DFT results

copper tantalum niobium telluride (Cu6TaNbTe8) (F-43m), temperature: 900, bands: hse06, doping: 19; Boltzmann transport at a constant relaxation time (r²SCAN's bands fitted to HSE06's, with spin-orbit coupling); S (p = 10¹⁹ cm⁻³, T = 900 K, constant τ): 431 uV/K; conductivity effective mass m*c for 10¹⁹ cm⁻³ p-type doping at 900 K: 0.62 m₀; Nv*K* for 10¹⁹ holes/cm³ at T = 900 K: 1.9; p-type PF_max (900 K, τ = 10 fs): 34.1 μW/(cm K²); best-axis power factor S²σ at optimal hole doping at 900 K for a relaxation time of 10 fs: 34.1 μW/(cm K²); best-to-worst-axis S²σ ratio at 900 K, at the hole concentration that maximizes the best-axis S²σ: 1.0